Calculated properties

formula, space group, system, method, result, experiment
MgSiTe3, Pcca, -, r²SCAN+rVV10, crystal density 4.25 g/cc; signed distance to the hull of all other phases (positive above) 44 meV per atom; atomization energy per atom 3.25 eV per atom, -
Co2NiPt intermetallic, I-4, -, DFT-r2SCAN, crystal density 12.84 g/cc; atomization energy per atom 4.99 eV per atom; DOS at E_F 0.948 per eV per atom, -
manganese chromium oxide (MnCrO4), Cmmm, -, DFT-PBE, crystal density 4.97 g/cc; signed distance to the hull of all other phases (positive above) 11 meV per atom; atomization energy per atom 5.20 eV per atom; DOS at E_F 0.14 per eV per atom, -
sodium vanadium chloride (NaVCl3), Cmcm, -, DFT-PBE, crystal density 2.38 g/cc; signed distance to the hull of all other phases (positive above) 79 meV per atom; atomization energy per atom 3.55 eV per atom, -
LiAl(SO4)2, Cm, -, DFT-r2SCAN, crystal density 2.63 g/cc; atomization energy per atom 4.82 eV per atom, -
BaAg2SiTe4, I222, -, r²SCAN+rVV10, crystal density 5.88 g/cc; signed distance to the hull of all other phases (positive above) 13 meV per atom; atomization energy per atom 3.54 eV per atom, -
K2P3, Fddd, -, LAK, crystal density 1.99 g/cc; signed distance to the hull of all other phases (positive above) -43 meV per atom, -
cesium gold selenide (CsAuSe3), C2/c, -, vdW-DF3-opt2, crystal density 6.16 g/cc, -
sodium tin oxide (Na2SnO2), P212121, -, DFT-r2SCAN, crystal density 4.00 g/cc; signed distance to the hull of all other phases (positive above) 45 meV per atom; atomization energy per atom 3.77 eV per atom, -
cadmium niobium oxide (CdNbO3), R-3c, no spin, DFT-r2SCAN, crystal density 6.93 g/cc; atomization energy per atom 5.34 eV per atom; DOS at E_F 0.39 per eV per atom, -
titanium tin boride (Ti2SnB), R-3m, -, DFT-r2SCAN, crystal density 6.12 g/cc; atomization energy per atom 5.21 eV per atom; DOS at E_F 0.62 per eV per atom, -
potassium thallium sulfide (KTl5S3), Pnma, -, r²SCAN+rVV10, crystal density 7.24 g/cc; signed distance to the hull of all other phases (positive above) 7 meV per atom; atomization energy per atom 3.00 eV per atom, -
cubic perovskite CsCaCl3, -, -, DFT-r2SCAN, crystal density 2.93 g/cc; signed distance to the hull of all other phases (positive above) -22 meV per atom; atomization energy per atom 3.95 eV per atom, density = 2.9 g/cm³
O3-NaVO2, -, -, DFT-r2SCAN, crystal density 4.26 g/cc, -
NpOsPt intermetallic, R3m, -, DFT-PBE, crystal density 18.70 g/cc; signed distance to the hull of all other phases (positive above) 29 meV per atom; atomization energy per atom 6.66 eV per atom; DOS at E_F 2.18 per eV per atom, -
lutetium magnesium hydride (Lu3MgH4), P4/mmm, -, DFT-r2SCAN, crystal density 7.98 g/cc; signed distance to the hull of all other phases (positive above) 16 meV per atom; atomization energy per atom 3.57 eV per atom; DOS at E_F 0.30 per eV per atom, -
ordered Cs1.5Na0.5Pb4O9, C2/m, -, r²SCAN+rVV10, crystal density 7.61 g/cc; signed distance to the hull of all other phases (positive above) 5 meV per atom; atomization energy per atom 3.87 eV per atom, -
cesium manganese fluoride (Cs3Mn4F12), P4/mmm, -, DFT-r2SCAN, crystal density 4.68 g/cc; signed distance to the hull of all other phases (positive above) 59 meV per atom; atomization energy per atom 4.27 eV per atom; DOS at E_F 0.10 per eV per atom, -
BaMgSi2O6, I4/mmm, no spin, r²SCAN+rVV10, crystal density 3.76 g/cc; atomization energy per atom 6.18 eV per atom, -
LaPtCd2 intermetallic, Cmcm, -, DFT-r2SCAN, crystal density 9.94 g/cc; signed distance to the hull of all other phases (positive above) -27 meV per atom; atomization energy per atom 3.70 eV per atom; DOS at E_F 0.38 per eV per atom, -
lanthanum platinum silicide (La2Pt5Si3), Ibam, -, DFT-r2SCAN, crystal density 11.93 g/cc; signed distance to the hull of all other phases (positive above) 25 meV per atom; atomization energy per atom 6.18 eV per atom; DOS at E_F 0.36 per eV per atom, -
calcium nickel tungsten oxide (Ca2NiWO6), P21/c, -, DFT-r2SCAN, crystal density 6.09 g/cc; signed distance to the hull of all other phases (positive above) -4 meV per atom; atomization energy per atom 6.02 eV per atom, -
yttrium platinum antimonide (YPtSb), F-43m, -, r²SCAN+rVV10, crystal density 9.55 g/cc; signed distance to the hull of all other phases (positive above) -163 meV per atom; atomization energy per atom 5.76 eV per atom, -
lithium zirconium chloride (Li2ZrCl6), C2/m, no spin, DFT-r2SCAN, crystal density 2.15 g/cc; atomization energy per atom 3.91 eV per atom, Li2ZrCl6 (phase not stated): density = 2.5 g/cm³ (298 K)
Nb2IrZn2Ga intermetallic, C2/m, -, DFT-r2SCAN, crystal density 10.61 g/cc; signed distance to the hull of all other phases (positive above) 47 meV per atom; atomization energy per atom 4.64 eV per atom; DOS at E_F 0.70 per eV per atom, -
Mg3Ni2F12, R3, -, r²SCAN+U, crystal density 3.76 g/cc; signed distance to the hull of all other phases (positive above) 36 meV per atom, -
BiBO3, R3m, -, optB86b-vdW, crystal density 7.35 g/cc; signed distance to the hull of all other phases (positive above) 62 meV per atom, -
strontium hafnium oxide (Sr4Hf3O10), I4/mmm, -, DFT-r2SCAN, crystal density 7.05 g/cc; signed distance to the hull of all other phases (positive above) 30 meV per atom; atomization energy per atom 6.76 eV per atom, -
GeSbAsTe, R3m, -, vdW-DF3-opt2, crystal density 6.13 g/cc; signed distance to the hull of all other phases (positive above) 28 meV per atom; DOS at E_F 0.06 per eV per atom, -
rubidium dysprosium oxide (RbDyO2), R-3m, -, DFT-PBE, crystal density 6.64 g/cc; signed distance to the hull of all other phases (positive above) -79 meV per atom, -
lithium magnesium zirconium oxide (Li6MgZrO6), R3, -, DFT-r2SCAN, crystal density 3.15 g/cc; signed distance to the hull of all other phases (positive above) 52 meV per atom; atomization energy per atom 4.92 eV per atom, -
TiBe2C2, I4/mmm, -, DFT-r2SCAN, crystal density 4.01 g/cc; signed distance to the hull of all other phases (positive above) 454 meV per atom; atomization energy per atom 5.61 eV per atom; DOS at E_F 0.21 per eV per atom, -